PET-OMat-S (machine-learned potential) run on NiAuIn₂ (P2/m, no. 10), (100) in-plane biaxial strain of +1.5% finished: energy relative to the unstrained structure = 3.078 meV/atom, mean in-plane stress σ_∥ (positive = tensile) = 1.622 GPa
MACE-MPA-0 (machine-learned potential) run on Ti3PtSi4 (Pm), -1.6% biaxial strain in the (001) plane finished: energy relative to the unstrained structure = 3.605 meV/atom, mean in-plane stress σ_∥ (positive = tensile) = -2.293 GPa